## orthorhombic CoGaGe (#62), Fe(Co) center, 1 of 8 replaced
PET-OMat-S (machine-learned potential) results
substitution energy: 0.30 eV

## monoclinic Ti5ZnGa2 (#12), Al(Zn) center, 1 of 4 replaced
DFT-PBEsol results
substitution energy: -0.62 eV

## tetragonal BTO, W(Ti) center, 1 of 8 replaced
r2SCAN+D3(BJ) results
substitution energy: 3.68 eV

## tetragonal SrMgAu5 (#119), Pb(Mg) center, 1 of 4 replaced
DFT-PBEsol results
substitution energy: 1.41 eV

## A15 Mo3Si (Pm-3n), Cu substituting for Si, 1 in 8
r2SCAN+rVV10 results
remark: doubtful
substitution energy: 1.45 eV

## zinc-blende CdTe (F-43m), Zr substituting for Cd, 1 in 16
r2SCAN+rVV10 results
substitution energy: 0.81 eV

## trigonal TaPt3S4Se4 (#156), Te(S) center (site 4 of 4), 1 of 12 replaced
optB88-vdW results
remark: doubtful: it includes the strain energy of another functional's geometry
substitution energy: 1.32 eV

## trigonal YSb4Te7 (#164), Sn(Sb) center (3-fold site), 1 of 12 replaced
r2SCAN+rVV10 results
remark: doubtful: it includes the strain energy of another functional's geometry
substitution energy: -1.14 eV

## monoclinic GaAl2Te3 (#12), Si(Al) center (next to 1 Al and 3 Te), 1 of 12 replaced
r2SCAN+D3(BJ) results
remark: doubtful
substitution energy: 1.96 eV

## Fe4TiSi3 (P4/mmm), Sb substituting for Si (site 3 of 3), 1 in 12
MACE-MPA-0 (machine-learned potential) results
substitution energy: 2.94 eV

## tetragonal UIrSi3 (#107), Pd(Ir) center, 1 of 5 replaced
PET-OMat-S (machine-learned potential) results
substitution energy: 1.04 eV

## PtCuAl6 (Pmmm), Cd substituting for Al (site 1 of 3), 1 in 24
PET-OMat-S (machine-learned potential) results
substitution energy: 0.66 eV

## monoclinic Ta6WMo5 (#12), Hf(Mo) center (site 3 of 3), 1 of 10 replaced
optPBE-vdW results
remark: doubtful: it includes the strain energy of another functional's geometry
substitution energy: 0.89 eV

## chalcopyrite zinc tin nitride, P(N) center, 1 of 16 replaced
PBEsol+D3 results
remark: doubtful: it includes the strain energy of another functional's geometry
substitution energy: 1.37 eV

## triclinic Zr4N3 (#2), P(N) center (site 1 of 2), 1 of 12 replaced
DFT-HSE06 results
substitution energy: 2.34 eV

## MoSTe (P3m1), I substituting for S (site 1 of 3), 1 in 12
r2SCAN+D3(BJ)-ATM+SOC results
substitution energy: 1.61 eV

## BaCaGeS4 (P21/m), N substituting for S (site 1 of 3), 1 in 16
DFT-HSE06 results
substitution energy: 3.54 eV

## tetragonal Sc2CoGa (#123), Al(Co) center, 1 of 8 replaced
MACE-MPA-0 (machine-learned potential) results
substitution energy: -0.04 eV

## monoclinic hafnium trisulfide (#11), Sc(Hf) center, 1 of 8 replaced
r2SCAN+D3(BJ) results
substitution energy: 0.89 eV

## LaPd2Al3 (P6/mmm), Ni substituting for Pd, 1 in 12
DFT-PBEsol results
substitution energy: 0.83 eV

## hexagonal Hf3AlN2 (#194), Ge(Al) center, 1 of 8 replaced
DFT-PBEsol results
substitution energy: -0.47 eV

## Ti2RhPtCu2Al2 (P-4m2), Ga substituting for Pt, 1 in 4
DFT-r2SCAN results
substitution energy: 1.85 eV

## rhombohedral Ba2LaTaO6 (#148), Hf(Ba) center, 1 of 8 replaced
DFT-r2SCAN results
substitution energy: 3.78 eV

## Cu3Au-type PtCu3, Pb(Cu) center, 1 of 24 replaced
PET-OMAD-S (machine-learned potential) results
substitution energy: 0.70 eV

## tetragonal Ti2CO (#141), P(C) center, 1 of 8 replaced
OFR2 results
remark: doubtful: it includes the strain energy of another functional's geometry
substitution energy: 2.05 eV

## orthorhombic YWN2 (#62), P(N) center (next to 3 W and 3 Y), 1 of 16 replaced
r2SCAN+D3(BJ)-ATM results
substitution energy: 2.78 eV

## tetragonal ordered ZrTiGe0.5Si0.5 (#99), In(Si) center, 1 of 4 replaced
DFT (LDA) results
remark: doubtful: it includes the strain energy of another functional's geometry
substitution energy: 2.13 eV

## rhombohedral Al6Ge5 (#167), Br(Ge) center (4-fold site), 1 of 20 replaced
mBEEF results
remark: doubtful: it includes the strain energy of another functional's geometry
substitution energy: 1.73 eV

## tetragonal ordered LaAg2In0.5Ga1.5 (#115), Si(In) center, 1 of 4 replaced
DFT-HSE06 results
remark: doubtful: it includes the strain energy of another functional's geometry
substitution energy: 0.24 eV

## tetragonal Y2AuAg3 (#99), Sr(Y) center (next to 6 Ag and 4 Au), 1 of 8 replaced
r2SCAN+SOC results
remark: doubtful: it includes the strain energy of another functional's geometry
substitution energy: 0.97 eV

## hexagonal VCoSi (#186), Zr(V) center, 1 of 12 replaced
DFT-r2SCAN results
substitution energy: -0.31 eV

## hexagonal Zn2Mo3O8 (#186), W(Mo) center, 1 of 6 replaced
DFT-r2SCAN results
remark: doubtful: it includes the strain energy of another functional's geometry
substitution energy: 0.02 eV